The (100) surface of Fe2NiGa in I4/mmm (3.5 Å film) was studied in r2SCAN (remark: doubtful: it includes the strain energy of another functional's geometry), where its surface energy equals 1.99 J/m2.
CrFe2Pd8 in C2/m was studied in r2SCAN (remark: not the ground state), where its formation energy equals -0.13 eV/atom.
A neutral Zn interstitial in Hg3ZnS4 in P-43m (32-atom cell) was studied in PBEsol+D3(BJ), where its computed widest gap near the Fermi level equals 0.543 eV and its computed gap between filled and empty levels equals 0.543 eV.
Within BEEF-vdW, the (110) surface of Pd4Au3 in Immm (11.4 Å film) (remark: doubtful: it includes the strain energy of another functional's geometry) is found to have a surface energy of 1.06 J/m2.
The (010) surface of SrTaF7 in P21/m (7.2 Å film) was studied in HSE12s, where its ionization energy equals 11.60 eV.
Hf6MnZn5(001) in Immm (20.5 Å thick film) was studied in vdW-DF-cx, where its density of states within about 0.2 eV of the Fermi level equals 0.650 states/eV per atom.
Pt_Se⁰ (site 3 of 5) in ordered PtS0.25Se1.25Te0.5 in P1 (24-atom simulation cell) was studied in rev-vdW-DF2, where its density of states within about 0.4 eV of the Fermi level equals 0.247 states/eV per atom.
A neutral Al-on-Y antisite in YSc2RhAl3Si2 in Amm2 (36-atom cell, from the pure elements) was studied in r2SCAN, where its formation energy equals 2.47 eV.
Within PBEsol, Ba3SrNb2O9 in P-3m1 (remark: doubtful) is found to have a hole mass (harmonic mean over directions) of 1.796 m_e.
Sc2SbS(10-10) in R-3m (9.9 Å thick film) was studied in LDA, where its density of states within about 0.2 eV of the Fermi level equals 0.597 states/eV per atom.
Br_Te (12-fold site) in keithconnite (Pd20Te7) (1 of 14 replaced) was studied in HSE06, where its density of states within about 0.4 eV of the Fermi level equals 0.347 states/eV per atom.
The (001) surface of LiRuO3 in Pnma (5.0 Å film) was studied in HISS (remark: doubtful: it includes the strain energy of another functional's geometry), where its surface energy equals 1.12 J/m2.
FePt5Zn4 in P4/mmm was studied in PBEsol+SOC, where its net magnetic moment equals 0.35 μB/atom.
A neutral C interstitial in ThAsS in P4/nmm (24-atom cell, from the pure elements) was studied in MS2 (remark: doubtful: it includes the strain energy of another functional's geometry), where its formation energy equals 2.88 eV.
V_Ga⁰ in Sr5Ga2Sn in Fmmm (32-atom supercell, referenced to the pure elements) was studied in HSE06 (remark: doubtful: it includes the strain energy of another functional's geometry), where its formation energy equals 1.24 eV.
Within LDA, TiRh3(111) in Pm-3m (11.0 Å thick film) is found to have a work function of 5.03 eV.
Within r²SCAN+SOC, ordered Sc0.5In0.375Al0.125N in R3m (remark: doubtful: it includes the strain energy of another functional's geometry) is found to have a formation energy of -1.18 eV/atom.
ZrSnO4(100) in I-4m2 (5.9 Å thick film) was studied in HISS+SOC, where its ionization energy equals 8.03 eV.
Within PBEsol, Cu4MnTe2Se2 in C2 is found to have a density of states within about 0.4 eV of the Fermi level of 0.415 states/eV per atom, a spin polarisation near the Fermi level of 50.15 %, a largest spin moment on one atom of 3.324 μB and an energy of mixing from Cu4MnSe4 and Cu4MnTe4 in the I-42m structure of 3.363 meV/atom.
A (100) thin film of ordered W0.75Mo0.25C (approximately 7 Å in thickness, {11-20}-oriented with respect to the parent hexagonal axes) was studied in r2SCAN, where its work function equals 4.59 eV.
Within r2SCAN, ordered Hf0.25Zr1.75S in C2/m (small pair separation) is found to have a shortest distance between the two Hf atoms of 3.113 Å.
Within rVV10, an ultrathin sheet of Ni3GaTe2 in P63/mmc (layer count 2) is found to have a work function of 4.44 eV.
Within r2SCAN, the (100) surface of TeO2 in Fdd2 (9.7 Å film) is found to have an electron affinity of 3.55 eV.
Within PET-OMat-S (machine-learned potential), As_Al⁰ (site 1 of 4) in ordered Ga0.125Al0.875As in Amm2 (64-atom supercell, referenced to the pure elements) is found to have a formation energy of 2.04 eV.
HfTi2PtAu2Al3 in Amm2 was studied in PET-OMAD-S (machine-learned potential), where its elastic Debye temperature equals 312.8 K.
Ti6Cu4In5Pb in Amm2 was studied in PET-OMat-S (machine-learned potential), where its volume equals 17.8 Å³/atom.
Mn_Te in hexagonal gallium monotelluride in P63/mmc (1 of 16 replaced) was studied in rVV10, where its density of states within about 0.4 eV of the Fermi level equals 0.138 states/eV per atom, its spin polarisation near the Fermi level equals -5.63 %, its net spin moment of the cell equals 3.062 μB and its largest spin moment on one atom equals 3.661 μB.
A neutral O vacancy (site 3 of 3) in Li2MnTeO6 in C2 (30-atom cell, from the pure elements) was studied in PBEsol, where its formation energy equals 2.23 eV.
Within LDA, zirconium disulphide(001) in Fd-3m (10.3 Å thick film) is found to have an electron affinity of 5.52 eV.
SrEuMg2Bi4 in Cmcm was studied in PBEsol, where its longitudinal speed of sound in a polycrystal equals 2.880 km/s, its transverse speed of sound in a polycrystal equals 1.671 km/s and its elastic Debye temperature equals 178.1 K.
Na_Sr in Sr2OsH6 in Fm-3m (1 of 8 replaced) was studied in r2SCAN, where its net spin moment of the cell equals 1 μB and its largest spin moment on one atom equals 0.121 μB.
Within r²SCAN+rVV10, V_Sr⁰ (site 1 of 2) in Sr3Fe2SnO9 in P-3 (45-atom supercell, referenced to the pure elements) is found to have a formation energy of 9.19 eV.